Task: estimate the HSEsol result for Ir3SeSTe4 (space group Cm) (remark: doubtful: it includes the strain energy of another functional's geometry).
Answer: mixing energy relative to Ir₃Se₂Te₄ and Ir₃S₂Te₄ in the C2/m structure 0.879 meV/atom